Computed values

[r2SCAN] CoBa2N2 [C2/m, #12], (010) slab, 11.2 Å film (remark: doubtful: the cells may be in different spin or electronic states, so their differences needn't come from the stated change): magnetic moment per atom = 0.23 Bohr magnetons per atom
[optB88-vdW] Ca2BaP2 [P-3m1, #164], (10-11) slab, 14.5 Å film: ionization potential (IP) = 3.40 eV
[r2SCAN] BiIn5 [R32, #155]: mean density of states in a window of roughly ±0.4 eV centred on EF = 0.443 states/eV per atom
[LDA] AgAuPdLa [R3m, #160]: mean density of states in a window of roughly ±0.2 eV centred on EF = 0.406 states/eV per atom, Fermi-surface average of vF = 5.473 10⁵ m/s